| compound | symmetry | case | functional | theoretical energy gap [eV] |
|---|---|---|---|---|
| Ir5CoAl4(110) slab | P4/mmm | 6.3 Å thick | PBEsol+DMFT | 0.0 |
| AuGaTe3(110) slab | P-1 | 13.3 Å thick | r²SCAN | 0.0 |